Computed values

compound  case  functional  remark  RA product [fΩ m²]  electron reflection coefficient R (mean) [%]  Landauer G/A [×10¹⁵ S/m²]
the fcc Cu(111) / 28.6 O atoms per nm² / fcc Cu(111) junction  listed from the bottom up, close-packed rows parallel, the two leads twinned  PBEsol + Landauer transport  the same calculation in r2SCAN missed its lab check on sharp joins of pure metals; an idealized interface; a lower structure may exist  53.6  98.4  0.01837